Calculated properties

MnGa2PO8 (Cmmm); PBEsol+SOC; density of states within about 0.4 eV of the Fermi energy: 0.331 states/eV per atom; highest spin magnetic moment among all atomic sites: 2.366 Bohr magnetons; largest absolute orbital contribution to an atom's magnetic moment: 0.017 Bohr magnetons
MoZrSi2C4 (P3m1), ordering with P3m1 symmetry, 20% of pairs unlike; r2SCAN (remark: doubtful: the average over energy may be far from the value at the Fermi level itself, and can even change the other way); density of states within about 0.4 eV of the Fermi energy: 0.323 states/eV per atom
Ag6AuCuSc4 (I4mm); PBEsol; density of states within about 0.4 eV of the Fermi energy: 0.379 states/eV per atom
Ni9AuPb2 (P4/mmm); PBEsol; density of states within about 0.4 eV of the Fermi energy: 1.293 states/eV per atom; spin polarisation near the Fermi level: -24.30 %; highest spin magnetic moment among all atomic sites: 0.411 Bohr magnetons
MoNb3Hf2N6 (Amm2), -3% (001) biaxial strain; PBEsol; density of states within about 0.4 eV of the Fermi energy: 0.364 states/eV per atom; strain energy: 40.46 meV per atom; average in-plane stress (tensile positive): -20.93 GPa
In5Ga3Bi8 (C2/m); r2SCAN+SOC; density of states within about 0.4 eV of the Fermi energy: 0.512 states/eV per atom
ZrSc8N6 (R-3), under an applied pressure of 3 GPa; HSE06; density of states within about 0.4 eV of the Fermi energy: 0.262 states/eV per atom
AlGa3Sn4S4 (Pm); r2SCAN+rVV10; density of states within about 0.4 eV of the Fermi energy: 0.281 states/eV per atom
BiSb3S3 (R-3m), +2% (0001) biaxial strain, out-of-plane dimension fixed; r2SCAN+D3(BJ); density of states within about 0.4 eV of the Fermi energy: 0.087 states/eV per atom; strain energy: 8.269 meV per atom; average in-plane stress (tensile positive): 2.329 GPa
Sn3Pd8 (C2/m), uniaxial [100] strain of +3%; r2SCAN (remark: doubtful: the average over energy may be far from the value at the Fermi level itself, and can even change the other way); density of states within about 0.4 eV of the Fermi energy: 0.416 states/eV per atom
Al7NiCu2Ru4 (C2/m); HSE06; density of states within about 0.4 eV of the Fermi energy: 0.253 states/eV per atom
Au5Mo (P2/m), -1.6% (001) biaxial strain; HSE06; density of states within about 0.4 eV of the Fermi energy: 0.336 states/eV per atom; highest spin magnetic moment among all atomic sites: 2.749 Bohr magnetons
K2OsRuF12 (C2); PBEsol (remark: doubtful: a missing or small moment may come from starting with too little spin, or none); density of states within about 0.4 eV of the Fermi energy: 1.048 states/eV per atom
W3NbSe7Te (P3m1); PBEsol+SOC; density of states within about 0.4 eV of the Fermi energy: 0.286 states/eV per atom
Al6Fe6Cu3Mn (C2), -1% (010) biaxial strain; PBEsol; density of states within about 0.4 eV of the Fermi energy: 0.966 states/eV per atom; spin polarisation near the Fermi level: -2.76 %; highest spin magnetic moment among all atomic sites: 1.948 Bohr magnetons; strain energy: 2.901 meV per atom; average in-plane stress (tensile positive): -4.173 GPa
Bi2NiO6 (P42/mnm), magnetic moments reversed on every other (001) plane; WC; density of states within about 0.4 eV of the Fermi energy: 0.427 states/eV per atom; highest spin magnetic moment among all atomic sites: 1.423 Bohr magnetons